single Mn adatom on 1.5%-biaxially-tensile-strained graphene by r²SCAN+rVV10 -> distance to the nearest C atom (at its lowest site) 2.50 Å, height above the clean surface's outermost atom (at its lowest site) 2.03 Å, Bader charge (at its lowest site) 0.67 e, magnitude of its Hirshfeld spin moment (at its lowest site) 5.51 μB